{"formula": "monoclinic HfO₂", "sg": "P2₁/c", "case": "complex formed by a Hf monovacancy and a Ti-for-Hf substitution", "xc": "hybrid DFT (HSE06)", "remark": "some electrons of Ti_Hf–v_Hf(-5) may be the host's own; Ti_Hf–v_Hf(-5) may not be converged; Ti_Hf–v_Hf can rearrange into a lower defect; v_Hf(-4) may not be converged", "binding energy (positive if they attract) (Fermi level at the conduction band's bottom) [eV]": -0.96}